{"compound": "gaseous WCl4S in the saturated vapor over solid W4Cl16S4", "system": "molecular crystal, space group P21/c, 2 formula units per primitive cell", "method": "rev-vdW-DF2", "remark": "this method missed its lab check on differences between like compounds; melting and decomposition are ignored; this functional's sublimation energies depend on the pseudopotentials", "amount fraction at the temperature at which the equilibrium vapour pressure is 1 Torr": 1}
{"compound": "gaseous PbBr2 in the saturated vapor over solid PbBr2", "system": "chain structure, space group Pnma, 4 formula units per primitive cell", "method": "r2SCAN-D4//rev-vdW-DF2", "remark": "the same calculation in rev-vdW-DF2 missed its lab check on differences between like compounds; melting and decomposition are ignored; the crystal's vibrations may need more k-points", "amount fraction at the temperature at which the equilibrium vapour pressure is 1 Torr": 0.94}
{"compound": "gaseous Al2(C2H7N2)2(Me)4 in the saturated vapor over solid Al2(C2H7N2)2(Me)4 (C2H7N2 has SMILES CN(C)[NH-])", "system": "molecular crystal, space group P-1, 1 formula unit per primitive cell, hypothetical packing copied from the Ga analogue", "method": "r2SCAN+rVV10//rev-vdW-DF2", "remark": "the same calculation in rev-vdW-DF2 missed its lab check on differences between like compounds; melting and decomposition are ignored; a very soft mode may overstate the entropy and pressure", "amount fraction at the temperature at which the equilibrium vapour pressure is 1 Torr": 1}
{"compound": "gaseous Ga2Br6 in the saturated vapor over solid Ga2Br6", "system": "molecular crystal, space group P21/c, 2 formula units per primitive cell", "method": "rev-vdW-DF2", "remark": "this method missed its lab check on differences between like compounds; melting and decomposition are ignored; a very soft mode may overstate the entropy and pressure; this functional's sublimation energies depend on the pseudopotentials", "amount fraction at the temperature at which the equilibrium vapour pressure is 1 Torr": 0.66}
{"compound": "gaseous Cu3(C5HF6N2)3 in the saturated vapor over solid Cu3(C5HF6N2)3 (C5HF6N2 has SMILES FC(F)(F)c1cc(C(F)(F)F)[n-]n1)", "system": "molecular crystal, space group P-1, 2 formula units per primitive cell", "method": "PBE0-D4//rev-vdW-DF2", "remark": "the same calculation in rev-vdW-DF2 missed its lab check on differences between like compounds; melting and decomposition are ignored; this method overstates metal-organics' vapor pressures, on average over tenfold; a very soft mode may overstate the entropy and pressure", "amount fraction at the temperature at which the equilibrium vapour pressure is 1 Torr": 1}
{"compound": "gaseous In2(C2H7N2)2(Me)4 in the saturated vapor over solid In2(C2H7N2)2(Me)4 (C2H7N2 has SMILES CN(C)[NH-])", "system": "molecular crystal, space group P-1, 1 formula unit per primitive cell, hypothetical packing copied from the Ga analogue", "method": "rev-vdW-DF2", "remark": "this method missed its lab check on differences between like compounds; melting and decomposition are ignored; this method overstates metal-organics' vapor pressures, on average over tenfold; the real compound may be bridged, and far less volatile; this functional's sublimation energies depend on the pseudopotentials", "amount fraction at the temperature at which the equilibrium vapour pressure is 1 Torr": 1}
{"compound": "gaseous Cu2(iPr-guan)2 in the saturated vapor over solid Cu2(iPr-guan)2", "system": "molecular crystal, space group C2221, 2 formula units per primitive cell", "method": "PBE0-D4//rev-vdW-DF2", "remark": "the same calculation in rev-vdW-DF2 missed its lab check on differences between like compounds; melting and decomposition are ignored; this method overstates metal-organics' vapor pressures, on average over tenfold", "amount fraction at the temperature at which the equilibrium vapour pressure is 1 Torr": 1}
{"compound": "gaseous Hf2(C6H18N4Si)2(NMe2)4 in the saturated vapor over solid Hf2(C6H18N4Si)2(NMe2)4 (C6H18N4Si has SMILES CN(C)[Si]([N-2])(N(C)C)N(C)C)", "system": "molecular crystal, space group P21/c, 2 formula units per primitive cell", "method": "r2SCAN-D4//rev-vdW-DF2", "remark": "the same calculation in rev-vdW-DF2 missed its lab check on differences between like compounds; melting and decomposition are ignored; this method overstates metal-organics' vapor pressures, on average over tenfold", "amount fraction at the temperature at which the equilibrium vapour pressure is 1 Torr": 1}
{"compound": "gaseous Co2(CO)8 in the saturated vapor over solid Co2(CO)8", "system": "molecular crystal, space group P21/m, 4 formula units per primitive cell", "method": "rev-vdW-DF2", "remark": "this method missed its lab check on differences between like compounds; melting and decomposition are ignored; this method overstates metal-organics' vapor pressures, on average over tenfold; this functional's sublimation energies depend on the pseudopotentials", "amount fraction at the temperature at which the equilibrium vapour pressure is 1 Torr": 1}
{"compound": "gaseous TaCl4F in the saturated vapor over solid Ta4Cl16F4", "system": "molecular crystal, space group I-4, 1 formula unit per primitive cell", "method": "r2SCAN+rVV10//rev-vdW-DF2", "remark": "the same calculation in rev-vdW-DF2 missed its lab check on differences between like compounds; melting and decomposition are ignored", "amount fraction at the temperature at which the equilibrium vapour pressure is 1 Torr": 1}
{"compound": "gaseous ZnC7H15NS2 in the saturated vapor over solid Zn2(S2CNEt2)2(Et)2", "system": "molecular crystal, space group P21/c, 2 formula units per primitive cell", "method": "rev-vdW-DF2", "remark": "this method missed its lab check on differences between like compounds; melting and decomposition are ignored; this method overstates metal-organics' vapor pressures, on average over tenfold; this functional's sublimation energies depend on the pseudopotentials", "amount fraction at the temperature at which the equilibrium vapour pressure is 1 Torr": 1}
{"compound": "gaseous GaC4Cl2H10NO in the saturated vapor over solid Ga2(dmae)2Cl4", "system": "molecular crystal, space group P21/c, 2 formula units per primitive cell", "method": "rev-vdW-DF2", "remark": "this method missed its lab check on differences between like compounds; melting and decomposition are ignored; this method overstates metal-organics' vapor pressures, on average over tenfold; this functional's sublimation energies depend on the pseudopotentials", "amount fraction at the temperature at which the equilibrium vapour pressure is 1 Torr": 0.82}